Computed values

Q: What does r2SCAN with HSE06 band edges give for an Ag interstitial (Agᵢ) in AgMoO₂(PO₄) [P2₁/c, no. 14] (remark: further charges may be stable)?
A: The unpaired electron number in the q = +1 state is 0.00 and the unpaired electron number in the q = 0 state is 1.